| Crystal | Space group | Theory | Atomic volume [Å³ per atom] |
|---|---|---|---|
| Ta₂NbTe₆ | Cm | r2SCAN+D4 | 27 |
| ScNi₂Sb₂ | P4/nmm | r2SCAN meta-GGA | 19 |